First-principles data

RPBE at r2SCAN's lattice run on 4H-SiC, carbon–sulfur defect pair (C_{Si}–S_{C}), 4H structure, net charge +1, Cs-symmetric geometry finished: mean distance from C to 3 C neighbours (for the defect's C) = 1.572 Å